First-principles data

compound, space group, case, functional, result
RhAl, -, "(110) slab, ≈8 Å thick, Al → Zr substitution at the outermost Al sites", GGA-PBE, mean distance to the closest neighbouring atom 2.598 Å; thickness t measured between outermost atomic centres 7.114 Å; dNN between a substituted site and the rest of the film 2.640 Å
rhombohedral Sb2STe2, R3m, "two-dimensional structure, layer count 2", PBE+D3(BJ), mean distance to the closest neighbouring atom 2.899 Å; thickness t measured between outermost atomic centres 16.83 Å; average spacing between neighboring layers 9.690 Å